Calculated properties

formula, symmetry, method, remark, energy of mixing from ZrSnPtS6 and ZrSnPtSe6 in the Cm structure [meV/atom]
monoclinic ZrSnPtSe₄S₂, #8, LAK, doubtful: it includes the strain energy of another functional's geometry, 0.738